## gaseous Si(SiH3)F2, name: difluoro(silyl)silicon
binary-encounter-Bethe (BEB) theory on Hartree-Fock orbitals with an ωB97M-V threshold results
remark: not checked against measurements
electron-impact total ionization cross section (TICS) at 70 eV: 8.43 Å²
electron-impact total ionization cross section (TICS) at 100 eV: 8.31 Å²
electron-impact total ionization cross section (TICS) at 200 eV: 6.77 Å²
electron-impact total ionization cross section (TICS) at 500 eV: 4.09 Å²
electron-impact total ionization cross section (TICS) at 1000 eV: 2.51 Å²

## gaseous Al(allyl), name: (allyl)aluminium
binary-encounter-Bethe (BEB) theory on Hartree-Fock orbitals with an ωB97M-V threshold results
remark: not checked against measurements
electron-impact total ionization cross section (TICS) at 70 eV: 11.1 Å²
electron-impact total ionization cross section (TICS) at 100 eV: 10.4 Å²
electron-impact total ionization cross section (TICS) at 200 eV: 7.83 Å²
electron-impact total ionization cross section (TICS) at 500 eV: 4.43 Å²
electron-impact total ionization cross section (TICS) at 1000 eV: 2.64 Å²

## gaseous SiBrI3, name: bromotriiodosilane
binary-encounter-Bethe (BEB) theory on Hartree-Fock orbitals with an ωB97M-V threshold results
remark: not checked against measurements
electron-impact total ionization cross section (TICS) at 70 eV: 21.1 Å²
electron-impact total ionization cross section (TICS) at 100 eV: 19.4 Å²
electron-impact total ionization cross section (TICS) at 200 eV: 14.1 Å²
electron-impact total ionization cross section (TICS) at 500 eV: 7.74 Å²
electron-impact total ionization cross section (TICS) at 1000 eV: 4.56 Å²

## gaseous BMe, name: methylboron
binary-encounter-Bethe (BEB) theory on Hartree-Fock orbitals with an ωB97M-V threshold results
remark: not checked against measurements
electron-impact total ionization cross section (TICS) at 70 eV: 5.24 Å²
electron-impact total ionization cross section (TICS) at 100 eV: 4.97 Å²
electron-impact total ionization cross section (TICS) at 200 eV: 3.80 Å²
electron-impact total ionization cross section (TICS) at 500 eV: 2.17 Å²
electron-impact total ionization cross section (TICS) at 1000 eV: 1.30 Å²